| Crystal | System | Method | Remark | Result |
|---|---|---|---|---|
| Si–Si bond cleavage in the silicon cluster model SiH₃-SiH₃ by H₂F₃⁻ in aqueous solution | 3 additional explicit water molecules, 1 M etchant, associative pathway, not the lowest path found | PBE0-D3(BJ)/SMD//B3LYP-D4 | this method missed its lab check | overall free-energy barrier ΔG‡ (25 °C, largest climb from the reactants or any earlier minimum) 100.2 kJ mol⁻¹ |
| Ge–O bond cleavage by aqueous F⁻ in Ge(OH)₂F-OSiH₃ (a cluster model of SiGe oxide) | 3 added explicit waters, c(etchant) = 1 mol/L, along the associative path | r²SCAN-D4/SMD//B3LYP-D4 | this method missed its lab check | overall free-energy barrier ΔG‡ (25 °C, largest climb from the reactants or any earlier minimum) 42.2 kJ mol⁻¹; log10 of the Eyring rate constant per bond (s⁻¹) at 25 °C and 1 M etchant 5.4 |
| aqueous cleavage of the Si-O bond of SiF3-OB(OH)3⁻ (a cluster model of borosilicate glass) by HF with H3O⁺ | 3 extra explicit H2O, [preassociated etchant] = 1 M, associative mechanism | LC-ωPBE-D3(BJ)/SMD//B3LYP-D4 | this method missed its lab check | overall free-energy barrier ΔG‡ (25 °C, largest climb from the reactants or any earlier minimum) 31.3 kJ mol⁻¹; log10(k_Eyring/s⁻¹) per bond at 25 °C with 1 mol/L pre-associated etchant 7.3 |
| aqueous cleavage of the Si-O bond of Si(OH)2-O in the ring Si(OH)2O(Si(OH)2O)3 (a cluster model of SiO2) by HF with H3O⁺ | 3 extra explicit H2O, [preassociated etchant] = 1 M, associative mechanism | r²SCAN-D4/SMD//B3LYP-D4 | this method missed its lab check | overall free-energy barrier ΔG‡ (25 °C, largest climb from the reactants or any earlier minimum) 39.9 kJ mol⁻¹; log10(k_Eyring/s⁻¹) per bond at 25 °C with 1 mol/L pre-associated etchant 5.8 |
| Si-N hydrolysis reaction, assisted by H₂PO₄⁻, in aqueous etching of silicon nitride (modeled as a Si(NH₂)₃-NH₂ cluster) | 3 added explicit waters, c(etchant) = 1 mol/L, along the associative path | ωB97M-V/SMD//B3LYP-D4 | this method missed its lab check; ωB97M-V's Si-N barriers are far below those from measured etch rates | activation free energy at 25 °C (largest rise from the reactants or any earlier minimum, on or off the pathway) 69.7 kJ mol⁻¹; log10 of the Eyring rate constant per bond (s⁻¹) at 25 °C and 1 M etchant 0.6 |
| oxidation of the Ge–Si bond in the SiGe cluster model Ge(SiH₃)₂F-SiH₃ by HO₂⁻ in water | reactants plus 3 explicit H2O, etchant conc. 1 M, multistep oxidative route | ωB97M-V/SMD//B3LYP-D4 | this method missed its lab check; ωB97M-V's barriers for Ge and SiGe are far above those from measured etch rates | activation free energy at 25 °C (largest rise from the reactants or any earlier minimum, on or off the pathway) 39.7 kJ mol⁻¹; log10 of the Eyring rate constant per bond (s⁻¹) at 25 °C and 1 M etchant 5.8 |
| aqueous cleavage of the Si-Si bond of SiH-Si at a corner of a ten-atom cage cut from silicon and capped with H, as on a (111) face (a cluster model of silicon) by F⁻ | 3 additional explicit water molecules, 1 M etchant, associative pathway, not the lowest path found | ωB97M-V/C-PCM//B3LYP-D4 | this method missed its lab check; rough, as a constrained structure stands in for a saddle | overall free-energy barrier ΔG‡ (25 °C, largest climb from the reactants or any earlier minimum) 101.7 kJ mol⁻¹ |
| cleavage of the Si–C bond in Si(CH₂SiH₃)₂F-CH₂SiH₃ (model cluster for SiC or SiCO) by aqueous OH⁻ | 3 added explicit waters, c(etchant) = 1 mol/L, along the associative path | ωB97M-V/SMD//B3LYP-D4 | this method missed its lab check | overall free-energy barrier ΔG‡ (25 °C, largest climb from the reactants or any earlier minimum) 102.5 kJ mol⁻¹; log10 of the Eyring rate constant per bond (s⁻¹) at 25 °C and 1 M etchant -5.2; log10 of the bimolecular Eyring rate constant per bond (L mol⁻¹ s⁻¹, 25 °C, dilute limit) -5.2 |